DFT results

Compound, Space group, Method, Remark, Result, experimental value
holmium oxychloride, No. 59, DFT-HSE06, 4f levels left out, calculated direct band gap 6.53 eV, -
ordered In0.5Al1.5O3, No. 33, DFT-r2SCAN, -, calculated direct band gap 4.13 eV, -
Zn3InGaN4, P1, DFT-r2SCAN, -, calculated direct band gap 0.12 eV, -
NaAlTe2, C2/c, DFT-r2SCAN, -, calculated direct band gap 2.17 eV, -
Ga2V3S6, No. 164, DFT-HSE06, -, calculated direct band gap 1.49 eV, -
SiB5C, No. 12, DFT-HSE06, -, calculated direct band gap 3.51 eV, -
Zn2AsN3, Imm2, DFT-HSE06, -, calculated direct band gap 1.83 eV, -
Sc2Te3, R-3c, DFT-HSE06, -, calculated direct band gap 1.16 eV, -
Si3O4N2H2, C2/c, DFT-HSE06, -, calculated direct band gap 6.55 eV, -
Ni2Zr(CN2)N2, C2/m, r2SCAN+rVV10, -, calculated direct band gap 0.85 eV, -
Al2Sb3F15, No. 157, DFT-HSE06, -, calculated direct band gap 6.80 eV; calculated electronic band gap Eg with SOC included 6.65 eV, -
Li2Mg(CO3)2, No. 148, DFT-HSE06, -, calculated direct band gap 7.34 eV, -
Ba3ZrO5, No. 13, DFT-r2SCAN, -, calculated direct band gap 3.98 eV, -
OI-titanium dioxide, -, DFT-HSE06, -, calculated direct band gap 3.80 eV, band gap 3.0 eV (brookite)
InOsO4, No. 30, DFT-HSE06, -, calculated direct band gap 1.87 eV, -
6H-BaTcO3, No. 194, DFT-HSE06, -, calculated direct band gap 3.00 eV, -